PBEsol at r2SCAN's lattice gives Mg on Si's site next to interstitial C in 4H-SiC (P63mc) (4H polytype, charge +1, Cs symmetry) a bond length C-C (the shortest at the defect) of 1.516 Å and a mean distance from Mg to 2 C neighbours (for the defect's Mg) of 1.906 Å.